DFT results

| Compound | Theory | Remark | Electron barrier [eV] | Hole barrier [eV] |
|---|---|---|---|---|
| Fm-3m Pt(100) on a Fd-3m MgRh2O4(100) substrate | r²SCAN+rVV10 with HSE06 band edges | this method failed a lab check: a barrier's change between two metals on one substrate | 1.69 | 1.42 |
| Ir/Ga2AsSb(110) interface | r²SCAN with HSE06 band edges | this method failed a lab check: a barrier's change between two contacts on one III–V crystal; this method failed a lab check: a barrier's change between two nitrides or other such compounds on Si or Ge | 0.0749 | 0.337 |
| Pm-3m NiAl(110) on R3m BaTiO3(11-20), fit 2 | r²SCAN+rVV10 with HSE06 band edges | this method failed a lab check: a barrier's change between two metals on one substrate | 0.247 | 3.42 |
| Fm-3m NbN(100) on a P-4m2 Si3Ge(112) [diamond structure (110)] substrate | r²SCAN+rVV10 with HSE06 band edges | this method failed a lab check: a barrier's change between two metals on one substrate | 0.821 | 0.00423 |
| P6_3/mmc Mg(0001) on a P4_2/m La2Pd2O5(110) substrate | r²SCAN+rVV10 with HSE06 band edges | this method failed a lab check: a barrier's change between two metals on one substrate | 0.931 | 1.93 |
| P2_13 PtAl(100) on an I-42d AgInS2(110) substrate | r²SCAN+rVV10 with HSE06 band edges | this method failed a lab check: a barrier's change between two metals on one substrate | 0.317 | 1.14 |
| P6_3mc MoN(10-10) on an I-4 ZnGa2Te4(100) substrate | r²SCAN+rVV10 with HSE06 band edges | this method failed a lab check: a barrier's change between two metals on one substrate | 1.27 | 0.272 |
| P6_3/mmc Ru(0001) on a R3m InGaZnO4(11-20) substrate | r²SCAN+rVV10 with HSE06 band edges | this method failed a lab check: a barrier's change between two metals on one substrate | 0.162 | 2.82 |
| Pnma Ru4Si3(001) on an I4/m Ga2Te5(101) substrate | r²SCAN+rVV10 with HSE06 band edges | this method failed a lab check: a barrier's change between two metals on one substrate | 1.15 | 0.340 |
| Fm-3m Ir2P(100) on Pnnm In4Se3(100) | r²SCAN+rVV10 with HSE06 band edges | this method failed a lab check: a barrier's change between two metals on one substrate | -0.204 | 0.828 |
| Pm-3m FeRh(110) on I4/mmm XeF2(101) | r²SCAN+rVV10 with HSE06 band edges | this method failed a lab check: a barrier's change between two metals on one substrate | 2.96 | 0.919 |
| 1L-PdS2/W(111) interface | r²SCAN+rVV10 with HSE06 band edges | the sheet didn't stay whole; this method failed a lab check: a barrier's change between two contacts, against spectra | 1.19 | 1.05 |